DFT results

* PbSe3 (P21/m), (100) surface, ending in Se over Se and Pb, from the bulk band edges: r2SCAN+rVV10 electron affinity 4.69 eV